Simulation summary

| Formula | Case | Method | Remark | Decadic logarithm of the forward rate coefficient in s⁻¹ at 200 °C | Decadic logarithm of the forward rate coefficient in s⁻¹ at 300 °C | Decadic logarithm of the forward rate coefficient in s⁻¹ at 400 °C | log10 of the reverse rate constant in s⁻¹ at 300 °C, per site at unit coverages |
|---|---|---|---|---|---|---|---|
| reaction H2* → 2 H* on Si-terminated C54-TiSi2(111) precovered with 17.6 H per nm² | 1.36 nm² cell | harmonic transition-state theory on RPBE//rev-vdW-DF2 | the surface itself rearranges; the layer has a lower arrangement that the search missed; the barrier may be too high, as the path starts above the reactants' lowest state; the layer rearranges into a higher form than its reference, and a lower one may exist; the search may have missed a lower arrangement of the layer; may include a further rebuilding of the surface; DFT didn't follow the whole path | 3.9 | 5.2 | 6.1 | 7.8 |